Calculated properties

* Cd8CuAg15Ge8Se32 [P1, no. 1]: HSEsol density 5.78 g/cm³, energy above competing phases 18 meV/atom
* GaNi4GeSi2 (011) [Pm, no. 6]: RPBE adsorption energy of H by RPBE -0.47 eV
* Al23Mo5Ti4 [P4/mmm, no. 123]: r²SCAN formation energy -0.35 eV per atom
* YTaBe2Si2 [P-3m1]: r²SCAN shear modulus 110 GPa, Young's modulus 260 GPa
* AlCuI4 [I-4, no. 82]: HSE calculated least direct gap 4.03 eV, calculated band gap with spin-orbit coupling 3.80 eV, density 4.02 g/cm³, energy above competing phases -27 meV/atom
* In2BeS4 [Pc, no. 7], Cd(In) defect: r²SCAN+rVV10, against HSE06's band edges defect's acceptor level, above the valence-band top 0.72 eV, defect's deepest level, from the nearer band edge 0.72 eV, peak energy of the acceptor's emission 1.61 eV, defect's classical barrier to capture 1.16 eV
* AlGaBeGeN4 (010) [Pc, no. 7]: r²SCAN ionization potential 5.95 eV
* SnSi9 [C2/m], (11-2) surface: r²SCAN surface energy 1.37 J/m²
* Th5Ag2Sb [I4/mcm], (111) surface: r²SCAN+rVV10 surface energy 1.38 J/m²
* Tl(OH)F2·H2O (11-1) [Cm, no. 8]: r²SCAN+rVV10 surface energy 0.52 J/m²
* V5B6 [I4_1/amd, no. 141]: revTPSS formation energy -0.92 eV per atom
* Hg4Hf6C5 [P-3m1, no. 164]: r²SCAN density 13.44 g/cm³, energy above competing phases 24 meV/atom, cohesive energy 5.96 eV/atom, states at Fermi level 0.35 per eV per atom
* CoMoSi [P-62m, no. 189]: r²SCAN volume 12.6 Å³ per atom
* Co10MnB3 [Fm-3m, no. 225]: r²SCAN net magnetic moment 1.24 μB per atom
* HfGeO4 [I4_1/a, no. 88]: derived from HSE06, and from the study of self-trapping (r²SCAN, with the carrier's self-interaction removed), with any spin-orbit correction calculated band gap, with any spin-orbit shift, less the depth of the self-trapped electron's level 4.18 eV
* Sr5Ta4O15 [P-3m1]: r²SCAN density 7.27 g/cm³, energy above competing phases 14 meV/atom, cohesive energy 6.79 eV/atom
* Ir3Si5 [P21/c]: HSE calculated least direct gap 1.52 eV
* Al2MnAs3 [R3m, no. 160]: r²SCAN net magnetic moment 0.67 μB per atom
* SrCu2O4 [Fmmm]: HSE calculated least direct gap 2.92 eV, density 4.70 g/cm³, energy above competing phases 15 meV/atom
* SnI2 [P-3m1]: HSE06+D3 calculated band gap 2.18 eV [lab value: SnI2 (C2/m): band gap 2.4 eV]
* ZnMg14O15 [I4/m, no. 87]: r²SCAN density 3.83 g/cm³, energy above competing phases 6 meV/atom, cohesive energy 5.15 eV/atom
* Zn9In(CN2)10 [P1]: r²SCAN formation energy -0.12 eV per atom
* V2O11S2 [C2, no. 5]: r²SCAN+rVV10 calculated least direct gap 1.55 eV
* CrSeS (110) [Imma, no. 74]: r²SCAN surface energy 0.37 J/m²